1. AuTe2S (#2): r2SCAN+rVV10 optical reflectivity R at 450 nm 53 %, optical reflectivity R at 550 nm 54 %, optical reflectivity R at 633 nm 51 %, optical reflectivity R at 650 nm 50 %
2. Rb2KGaBi2 (Ibam): r2SCAN+rVV10 mean atoms-in-molecules (AIM) basin volume for Rb 35.0 Å³, mean atoms-in-molecules (AIM) basin volume for K 24.9 Å³, mean atoms-in-molecules (AIM) basin volume for Ga 22.4 Å³, mean atoms-in-molecules (AIM) basin volume for Bi 62.1 Å³
3. Sc6Ge2PS3 (#12): r2SCAN Sc 3d projected DOS at the Fermi level (states/eV per Sc atom) 0.31, Ge 4s projected DOS at the Fermi level (states/eV per Ge atom) 0.001, Ge 4p projected DOS at the Fermi level (states/eV per Ge atom) 0.14, P 3p projected DOS at the Fermi level (states/eV per P atom) 0.046, S 3p projected DOS at the Fermi level (states/eV per S atom) 0.042
4. Ir-Pd-In compound Ir4PdIn5 (#123): r2SCAN formation energy from the elements -0.24 eV per atom
5. Mg3MnN3 (Cmcm): r2SCAN average Mg Bader charge 1.70 e, average Mn Bader charge 0.72 e, average N Bader charge -1.94 e
6. Y-Mg-Ag compound YMg3Ag2 (#12): r2SCAN Y 4d projected DOS at the Fermi level (states/eV per Y atom) 1.35, Ag 4d projected DOS at the Fermi level (states/eV per Ag atom) 0.041
7. V4O5F7 (#1): r2SCAN+U incompressibility 34 GPa
8. Mn4Ga2CN (#164): r2SCAN Mn 3d projected DOS at the Fermi level (states/eV per Mn atom) 0.35, Ga 4s projected DOS at the Fermi level (states/eV per Ga atom) 0.010, Ga 4p projected DOS at the Fermi level (states/eV per Ga atom) 0.15, C 2p projected DOS at the Fermi level (states/eV per C atom) 0.044, N 2p projected DOS at the Fermi level (states/eV per N atom) 0.10
9. CuV4S8 (F-43m): r2SCAN density of states at the Fermi level 0.67 per eV per atom
10. Ba-La-Zn compound BaLa5Zn6 (#65): r2SCAN rigidity modulus 24.3 GPa, modulus of elasticity 61.4 GPa, Poisson ratio 0.26, ρ_calc 6.19 g/cm³, B 43.2 GPa, AU 0.47
11. monoclinic Li2Co(SO4)2: r2SCAN+U modulus of the cobalt nuclear quadrupole coupling e²Qq/h 88.7 MHz, highest ν_NQR(Co) 17.8 MHz, Vzz(S) -0.75 ×10²¹ V/m², EFG asymmetry parameter η at the S site 0.55, modulus of the sulfur nuclear quadrupole coupling e²Qq/h 1.26 MHz, highest ν_NQR(S) 0.662 MHz
12. Ag5Cu2F12 (Cm): r2SCAN+U occupation n_4d per Ag atom 9.6, occupied Ag 4d band center relative to the Fermi level -1.74 eV, occupation n_3d per Cu atom 9.1, occupied Cu 3d band center relative to the Fermi level -3.65 eV, occupation n_2p per F atom 5.7, occupied F 2p band center relative to the Fermi level -3.80 eV
13. tantalum manganese gallium carbide TaMnGaC (#186): r2SCAN abs(m_spin) on Mn (SOC) 2.93 μ_B
14. CuSn2SeS3 (R-3m): r2SCAN optical absorption per unit volume of a small spherical particle in water between 400 and 700 nm 8.7 μm²/μm³, optical absorption per unit volume of a small spherical particle in water between 700 and 1350 nm 5.1 μm²/μm³
15. NiGeIrO6 (P-31c): r2SCAN+U theoretical direct gap Eg^dir 0.45 eV, theoretical energy gap including spin-orbit interaction 0.27 eV
16. cesium rubidium rhodium fluoride Cs2RbRh3F12 (#166): r2SCAN average Cs Bader charge 0.95 e, average Rb Bader charge 0.91 e, average Rh Bader charge 1.69 e, average F Bader charge -0.66 e